Simulation summary

Calculations on calcium-doped wurtzite ZnO (50% of cation sites) (stress-free, one quasi-random Zn24Ca24O48 cell, uniform polarization reversal through the layered hexagonal structure) with HSE06 on r2SCAN+rVV10 geometries (remark: not checked against measurements) yield a switching barrier of 30.9 meV per formula unit.
Calculations on the polar Pca2₁ phase of ZrO2 with 6.25 cat.% Y and 6.25 cat.% Ta (stress-free, one quasi-random Zr28Y2Ta2O64 cell, uniform polarization reversal with oxygen crossing the cation planes, through Pbcm) with HSE06 on r2SCAN+rVV10 geometries (remark: not checked against measurements) yield a switching barrier of 159.7 meV per formula unit.
Calculations on polar o-ZrO2 with 6.25% of the cations replaced by Al and 1.56% of the O sites left vacant as compensation ((111) film at +1% biaxial strain, one quasi-random Zr30Al2O63 cell, uniform polarization reversal with oxygen crossing the cation planes, through Pbcm) with DFT-PBEsol (remark: not checked against measurements) yield a switching barrier of 140.3 meV per formula unit, an energy of the reversed state relative to the start, with the dopants left in place of 16.7 meV per formula unit and a spontaneous polarization (half the charge switched along c) of 73.7 μC/cm².
Calculations on polar o-ZrO2 with 6.25% of the cations replaced by In and 1.56% of the O sites left vacant as compensation (stress-free, one quasi-random Zr30In2O63 cell, uniform polarization reversal with oxygen crossing the cation planes, through Pbcm) with DFT-r2SCAN (remark: not checked against measurements) yield a switching barrier of 155.3 meV per formula unit, an energy of the reversed state relative to the start, with the dopants left in place of 11.0 meV per formula unit and a spontaneous polarization (half the charge switched along c) of 68.4 μC/cm².